{"formula": "bare TiN(100)", "case": "In atom (in CH3In; bonded to C, and to 2 Ti of the surface) of the adsorbed product of the step InMe2* → InMe* + Me* (earlier: InMe3 dissociates at its bond to Me), coverage 0.86 per nm²", "xc": "r2SCAN ΔSCF on r2SCAN+rVV10 geometries", "remark": "not checked against measurements; the program warned about the relaxation's electronic state; the product may have lower forms", "work-function-corrected In 3d5/2 core-level shift relative to In bonded to 3 C in gaseous InMe3 (adsorbate-free surface Φ added) [eV]": -3.25, "initial-state part of the In 3d5/2 shift (relative to In bonded to 3 C in gaseous InMe3, after adding the adsorbate-free surface's work function) [eV]": -0.36, "final-state (screening) part of the In 3d5/2 shift (relative to In bonded to 3 C in gaseous InMe3, after adding the adsorbate-free surface's work function) [eV]": -2.89}
{"formula": "clean (110) surface of InAs", "case": "surface In atom (bonded to 3 As, and to O of the adsorbate; 0.2 Å below the adsorbate-free surface's top heavy atom) beside the adsorbed product of the step H2O → OH* + H* (H2O dissociates at a bond to H), adsorbed at a surface density of 0.64 × 10¹⁴ per cm²", "xc": "PBEsol ΔSCF on r2SCAN+rVV10 geometries", "remark": "its lab check passed, but had no case like this; the product may have lower forms", "In 3d5/2 relative binding energy (substrate line set to zero) [eV]": -0.23}
{"formula": "α-cristobalite SiO2(101) with 4.9 single silanols per nm²", "case": "In atom (bonded to 3 I, and to O of the surface) of intact adsorbed InI3, coverage 0.61 per nm²", "xc": "r2SCAN ΔSCF on r2SCAN+rVV10 geometries", "remark": "not checked against measurements", "ΔE_B(In 3d5/2) relative to In bound to 3 I in InI3(g) [eV]": -1.05, "In 3d5/2 CLS in the initial-state approximation, relative to In bonded to 3 I in an isolated InI3 molecule [eV]": -0.56, "In 3d5/2 BE shift due to final-state effects, referenced to In with 3 bonded I neighbors in InI3 vapor [eV]": -0.49}
{"formula": "clean (110) surface of InP", "case": "surface In atom (bonded to 3 P, and to S of the adsorbate; 0.5 Å below the adsorbate-free surface's top heavy atom) beside intact adsorbed H2S, adsorbed at a surface density of 0.68 × 10¹⁴ per cm²", "xc": "HSE06 ΔSCF on r2SCAN+rVV10 geometries", "remark": "its lab check passed, but had no case like this", "In 3d5/2 relative binding energy (substrate line set to zero) [eV]": 0.10}